{"formula": "low-density a-InGaZnO4 (ρ = 5.53 g/cm³)", "case": "O atom (bonded to 2 In, 1 Ga and 1 Zn; to 1 In, 1 Ga and 1 Zn without the defect; 3.36 Å from the defect) at an O vacancy (charge 0; the missing O was bonded to 2 In and 1 Ga; nearest metals In at 1.5 Å, In at 2.0 Å, Ga at 2.9 Å, Ga at 3.2 Å and In at 3.2 Å)", "xc": "r²SCAN", "remark": "not checked against measurements; a learned potential made the glass; with the core hole its sign may differ", "O 1s binding energy shift in the initial-state approximation, relative to the O mean in the pristine film [eV]": -0.09, "initial-state O 1s core-level shift (CLS) from the same atom's binding energy in the pristine structure [eV]": -0.16}